{"formula": "CF4 adsorbed on fluorinated bixbyite In2O3(111), with 3.4 bridging F per nm²", "case": "coverage 0.56 per nm², intact", "xc": "rev-vdW-DF2//r²SCAN+rVV10", "remark": "not checked against measurements", "adsorption energy (negative if bound) [eV]": -0.24}
{"formula": "IrAl", "sg": "Pm-3m", "case": "Li migration by the vacancy mechanism, on Al's site, paired with a vacancy of Al", "xc": "RPBE on r²SCAN geometries", "remark": "not checked against measurements; an upper bound; activation energies built on it missed their lab check", "migration barrier (in all three dimensions) [eV]": 2.34, "top of the highest hop in which the guest moves (above the lowest guest-vacancy pair) [eV]": 2.00}
{"formula": "β-Si3N4(0001) with OH and NH coverages of 6.0 and 6.0 nm⁻²", "case": "band of the antisymmetric Hf-Cl stretch of Cl bonded to Hf (2 modes per cell) at the reacting site after the step O-H* + HfCl4 → O-HfCl3* + HCl, cell area 1.5 nm²", "xc": "r²SCAN+rVV10", "remark": "such values missed their lab check in r2SCAN+rVV10; the product may have lower forms; less sure, as it couples to atoms that were held", "harmonic wavenumber (intensity-weighted mean) [cm-1]": 395, "harmonic wavenumber with D in place of H [cm-1]": 397}
{"formula": "Nb", "sg": "Im-3m", "case": "interstitial Zn", "xc": "optB86b-vdW on r²SCAN geometries", "remark": "not checked against measurements", "solution energy (against bulk Zn) [eV]": 3.11}
{"formula": "4-layer GaS in the AbbA-BaaB-AccA-CaaC stacking order", "case": "stacking order: bottom → top, anions: uppercase", "xc": "HSE06 on r²SCAN+rVV10 geometries", "remark": "not checked against measurements", "valence band maximum relative to the vacuum above (at Γ) [eV]": -6.282, "share of the valence band maximum on layer 1 from the bottom [%]": 13, "share of the valence band maximum on layer 2 from the bottom [%]": 37, "share of the valence band maximum on layer 3 from the bottom [%]": 37, "share of the valence band maximum on layer 4 from the bottom [%]": 13, "conduction band minimum relative to the vacuum above (at M) [eV]": -3.734}
{"formula": "amorphous phase of GeSe", "case": "reaction Ge-Se + NH3 → Ge-NH2 + H-Se of one molecule with one Ge-Se bond, site selected as typical, Ge–Se distance 2.4 Å, first shell of 4 Se for the attacked Ge and 2 Ge for the leaving Se, Ge–Se–Ge = 98°", "xc": "r²SCAN+rVV10", "remark": "not checked against measurements; a learned potential made the glass; other bonds change too", "energy of the molecule beside the bond before it reacts (relative to the free gas and the empty glass) [eV]": 0.18}
{"formula": "rock salt ZnS with Mg on 8.33% of the cation sites", "case": "stress-free, one quasi-random Zn44Mg4S48 cell", "xc": "HSE06 on r²SCAN+rVV10 geometries", "remark": "not checked against measurements", "highest filled level relative to the wurtzite phase's (aligned at the anions) [eV]": 0.15, "lowest empty level relative to the wurtzite phase's (aligned at the anions) [eV]": -2.13}
{"formula": "bare monoclinic HfO2(-111)", "case": "band of the skeletal bend at Si bonded to two C, N and O (mixed with the skeletal bend at Hf bonded to N and six O; the lower in wavenumber of 2 such; one mode per cell) at the reacting site after the step SiMe2(NMe2)2 → SiMe2(NMe2)* + NMe2*, 1.3 nm² cell", "xc": "DFT (PBEsol)", "remark": "such values missed their lab check in r2SCAN+rVV10; the product may have lower forms; less sure, as it couples to atoms that were held", "harmonic wavenumber [cm-1]": 357}
{"formula": "Ru_4 adsorbed on Cl-covered α-cristobalite SiO2(101) (4.9 Cl/nm²)", "case": "no reaction with the surface", "xc": "r²SCAN+rVV10", "remark": "this method missed its lab check; may include a change of the surface itself; rests on an intact structure that is metastable against reacting with the surface; the flat form may be barely stable, or a saddle; the flat form isn't level", "energy of the heaped or upright form less the flat-lying form [eV]": -0.49}
{"formula": "bare Ru(0001)", "case": "N atom (bonded to H, C and Si; one of 2 alike) of intact adsorbed SiH2(NHtBu)2, coverage 0.63 per nm²", "xc": "r²SCAN on r²SCAN+rVV10 geometries", "remark": "at best metastable, as a reacted form is lower", "Bader charge of N (ground state) [e]": -1.60, "Bader charge of N (with the core hole, counting its charge) [e]": -1.40, "adsorbate's gain of Bader electrons with the core hole (which overstates the charge transfer)": 0.34, "range of the initial-state N 1s shifts over the like atoms (highest less lowest) [eV]": 0.15}
{"formula": "Rh(CH2CHCH2)(CO)2* + H* → Rh(CO)2* + CH3CHCH2* on Al/Rh-terminated RhAl(110) with 7.9 H/nm² precoverage", "case": "surface cell area 1.01 nm²", "xc": "RPBE//rev-vdW-DF2", "remark": "the barrier may be too low, as DFT didn't follow the whole path; DFT didn't follow the whole path", "activation barrier from the separately adsorbed reactants [eV]": 1.01}
{"formula": "α-Ga2O3 (R-3c) with Sn on 6.25% of the Ga sites (2.6×10²¹ cm⁻³)", "case": "periodic array of neutral dopants, at the undoped r2SCAN lattice, no spin-orbit coupling", "xc": "HSE06 on r²SCAN geometries", "remark": "this method missed its lab check", "optical effective mass along c (undoped host with as many electrons in rigid bands) [m_e]": 0.538, "optical effective mass perpendicular to c (undoped host with as many electrons in rigid bands) [m_e]": 0.501}
{"formula": "second transition state in the aqueous cleavage of the Si-O bond of Si(OH)3-OH by water", "case": "4 further explicit waters, in pure water, associative path; at this point: 2 H transfers", "xc": "B3LYP-D4/C-PCM", "Si-O distance (bond to the leaving group) [Å]": 1.794, "magnitude of the imaginary frequency [cm-1]": 478}
{"formula": "MgF2(110)", "case": "reaction Mg(tfac)2* → Mg vacancy + Mg(tfac)2(g) (tfac = trifluoroacetylacetonate) at a top Mg atom (originally bonded to 5 F), 1.58 nm² cell", "xc": "HSE06-D3(BJ)//r²SCAN+rVV10", "remark": "not checked against measurements; a state may be metastable", "desorption energy of the etch product [eV]": 4.20}
{"formula": "near-interface oxygen vacancy in the a-Al2O3/ZnO(11-20) stack", "case": "d = 1.3 Å from interface 2 into a-Al2O3, first shell 2 Al / 1 Zn", "xc": "hybrid DFT (HSE06)", "remark": "one site in one model", "net spin moment (charge state 0) [μB]": 0.00, "shortest distance across the vacancy, Al-Al (charge state 0) [Å]": 2.71}
{"formula": "MFM capacitor at 0 V (ferroelectric: Pca21 Hf0.5Zr0.5O2 (111), both electrodes: Rh (111))", "case": "6 cation planes thick, ordered alloy, fcc Rh strained to fit the film, abrupt single-domain model, polarization counted from cubic fluorite, with 1/2 O added and 1/2 H added for each outermost cation at its top interface, polarized toward the top interface", "xc": "LDA on r²SCAN+rVV10 geometries", "remark": "not checked against measurements", "out-of-plane electric field in the film (negative if it opposes the polarization) [MV/cm]": 2.5}
{"formula": "GaN(0001) with 0.75 ML Cl (three per four top-layer Ga atoms)", "case": "one impact of a neutral 25 eV Kr atom, normal-incidence trajectory, lateral offset 1.42 Å from Cl (1.8 Å above top) and 0.16 Å from Ga (0.1 Å below top), T = 0 K", "xc": "PBEsol on r²SCAN geometries", "remark": "not checked against measurements; one trajectory, not a mean; too near zero to tell its sign", "lasting energy change (of the relaxed slab and whatever left it, at rest, over the untouched slab and the free projectile) [eV]": 0.04}
{"formula": "non-crystalline In–Ga–Zn oxide with [In]:[Ga]:[Zn] = 1:3:6", "case": "Ga atom (bonded to 4 O; 3.87 Å from the defect) at an O vacancy holding one H (charge -1; as H on metal; the missing O was bonded to 1 Ga and 2 Zn; nearest metals Ga at 1.8 Å, Zn at 1.9 Å, Zn at 2.5 Å, Ga at 2.9 Å and Zn at 3.4 Å)", "xc": "LAK on r²SCAN geometries", "remark": "such values missed their lab check; a learned potential made the glass; it may ionize in a larger cell; metals trap two of the electrons, and in HSE06 such forms are almost never as stable as charge +1; the sign means little, as η is near 1", "quadrupole coupling C_Q of ⁷¹Ga [MHz]": -14.9}
{"formula": "HfZrO4", "sg": "Pc", "case": "C on O's site next to F on O's site, polar orthorhombic phase, Hf and Zr in alternate (001) planes, charge -2, spin 1/2, on the O site with 1 Hf and 2 Zr at a mean 2.11 Å and the O site with 2 Hf and 2 Zr at a mean 2.19 Å, about C1 symmetry, nucleus: Zr with 7 O at 2.08 to 2.22 Å, 3.31 Å from the atom with the most spin", "xc": "PBEsol on HSE06 geometries", "remark": "hardly checked against measurements for such a metal; much of the isotropic part may be the PAW potential's error; the isotropic part is numerically unsure by about 3 MHz; the orbital term is left out, and may be large; the isotropic part lacks core polarization", "isotropic ⁹¹Zr hyperfine coupling a [MHz]": 22.5}
{"formula": "loss of one Cl atom from adsorbed Al(CH3)ClF to the Al/Ru-terminated RuAl(110) surface, leaving Al(CH3)F* and Cl*", "xc": "optB88-vdW//rev-vdW-DF2", "remark": "this method puts whole depositions too far uphill", "reaction energy (each species adsorbed separately) [eV]": 0.14}
{"formula": "H3PO4-mediated hydrolytic cleavage of the Si–Si bond of the silicon model cluster SiH(SiH3)F-SiH3 in water", "case": "with 3 extra explicit water molecules and 1 M etchant, via an associative route", "xc": "ωB97M-V/C-PCM//B3LYP-D4", "remark": "this method missed its lab check; in ωB97M-V/SMD it lies below a neighboring minimum, so is no barrier from that side", "Gibbs energy of the third transition state relative to the separated reactants (3 H transfers, 25 °C) [kJ/mol]": 108.3}
{"formula": "3C-SiC", "case": "pair made of a carbon antisite on the silicon site and a substitutional nitrogen impurity at the carbon site (C_Si–N_C), 3C polytype, charge 0, spin 1/2, about C3v symmetry, nucleus: C with 4 Si at 1.88 to 1.89 Å, 4.39 Å from the atom with the most spin, mean of 3 alike", "xc": "hybrid DFT (HSE06)", "principal ¹³C hyperfine value (smallest in size) [MHz]": 25.7, "principal ¹³C hyperfine value (middle in size) [MHz]": 25.7, "principal ¹³C hyperfine value (largest in size) [MHz]": 28.5, "core-polarization part of the isotropic ¹³C hyperfine coupling [MHz]": -0.31}
{"formula": "N-on-O substitutional defect near the amorphous HfO2/amorphous InGaZn4O7 heterointerface", "case": "d = 0.2 Å from interface 2 into a-InGaZn4O7, first shell 2 Hf / 1 Zn", "xc": "DFT (r2SCAN)", "remark": "one site in one model; shallow levels aren't counted; includes a wider rearrangement of the stack; a more oxidized form may be more stable", "stable charge with the Fermi level at the VBM of amorphous InGaZn4O7 [e]": 5, "stable charge with the Fermi level at the CBM of amorphous InGaZn4O7 [e]": 3}
{"formula": "amorphous gallium zinc oxide with an atomic Ga:Zn ratio of 2:1", "case": "O atom (bonded to 1 Ga and 2 Zn at 1.81 to 1.94 Å), pristine structure from quench run 6", "xc": "DFT (r2SCAN)", "remark": "such values missed their lab check; a learned potential made the glass", "quadrupole coupling C_Q of ¹⁷O [MHz]": 4.13, "field-gradient asymmetry η": 0.49}
{"formula": "reaction Rh(cod)(Cp)* → Rh(cod)* + (Cp)* on Rh(111) precovered with 1.3 (Cp) per nm²", "case": "1.57 nm² cell, cod: 1,5-cyclooctadiene", "xc": "RPBE//rev-vdW-DF2", "remark": "the path may rise further; any barrier to entering the layer is left out; only an estimate, as no saddle converged", "energy of the transition state relative to the gas-phase reactant [eV]": 1.15}
{"formula": "InGaZnO4", "sg": "P2/m", "case": "Hf on In's site next to a vacancy of Ga, with its cations ordered, on the In site with 6 O neighbours at a mean 2.19 Å, net spin 1 μB at charge +1 and 2 μB at charge 0, in a metastable form at charge +1", "xc": "DD-r²SCAN + one-dimensional multiphonon theory with HSE06 coupling", "remark": "may be a broken-symmetry spin state; one charge is never the lowest (negative U); the carrier changes its orbital on the way; from an extrapolated curve; near or past the s-wave limit, so it only shows fast capture; such values missed their lab check badly, and real capture can be far faster", "direct multiphonon capture cross-section at 300 K (hole capture at charge 0) [cm²]": 2.2e-14}
{"formula": "amorphous indium gallium oxide with an atomic In:Ga ratio of 1:5", "case": "Ga atom (neighbours O at 1.94, 1.94, 1.97, 2.00 and 2.26 Å; H at 1.65 Å; nearest metal Ga at 2.89 Å; 1.65 Å from the defect) at interstitial H (charge -1; as H on metal; nearest metals Ga at 1.6 Å, Ga at 1.7 Å, Ga at 2.7 Å, Ga at 3.1 Å and Ga at 3.1 Å)", "xc": "HSE06 ΔSCF on r²SCAN geometries", "remark": "not checked against measurements; a learned potential made the glass; usually not the lowest form at this charge; without the cell's charged background, about 0.2 eV higher per unit of positive charge", "core-level Ga 2p binding-energy shift (relative to its element's mean in the defect-free film) [eV]": -0.43}
{"formula": "Al3Ru2", "sg": "I4/mmm, no. 139", "case": "vacancy-assisted osmium migration, Ru-substitutional, in a pair with V_Ru, rich limits at Δμi = 0 or zero vacancy formation energy, whichever is reached first, without other compounds", "xc": "PBEsol on r²SCAN geometries", "remark": "the same calculation in r2SCAN missed its lab check; an upper bound; diffusion in real samples may be far faster", "activation energy of diffusion with equilibrium vacancies (Ru-rich) [eV]": 5.48, "activation energy of diffusion with equilibrium vacancies (Al-rich) [eV]": 3.80}
{"formula": "HCHO on PF3-precovered Ir(111) (2.9 PF3/nm²)", "case": "surface cell area 1.03 nm²", "xc": "r²SCAN+rVV10//rev-vdW-DF2", "remark": "the same calculation in rev-vdW-DF2 missed its lab check on clean surfaces; an adsorbed state may be short-lived", "change in adsorption energy from the clean surface (positive if weaker) [eV]": 0.03}
{"formula": "cubic BN (F-43m) with C at 6.25% of the N positions and a dopant density of 5.3 × 10²¹ /cm³", "case": "non-SOC calculation, ordered array of neutral impurities, host at its undoped r2SCAN lattice constants", "xc": "TASK on r²SCAN geometries", "remark": "not checked against measurements", "spectral weight kept by the unfolded band (at the Fermi surface) [%]": 65, "share of the band on C (at the Fermi surface) [%]": 18, "share of the band on the replaced atom before doping (at the Fermi surface) [%]": 5.3}
{"formula": "shorted MIM capacitor with a wurtzite AlN(0001) dielectric and Pt(111) electrodes", "case": "8 cation planes thick, fcc Pt strained to fit the film, single domain, with 1/3 O added for each outermost cation at its top interface, polarized away from the top interface", "xc": "PBEsol on r²SCAN+rVV10 geometries", "remark": "not checked against measurements; an electrode reconstructed; an interface reacted", "out-of-plane electric field in the film (negative if it opposes the polarization) [MV/cm]": 0.8}
{"formula": "amorphous TiSi2O6", "case": "one NO molecule, at one cell's bottleneck, in a ring of 2 Ti, 4 Si and 6 O atoms, centred 1.88 Å from the nearest atom of the undisturbed glass, closest contact N to O 2.46 Å", "xc": "PBE0-D3(BJ) on r²SCAN+rVV10 geometries", "remark": "not checked against measurements; a learned potential made the glass; the search can miss sites where the gas takes an electron or reacts", "barrier to permeation (highest point of the easiest path through the glass, relative to the free gas) [eV]": 0.88}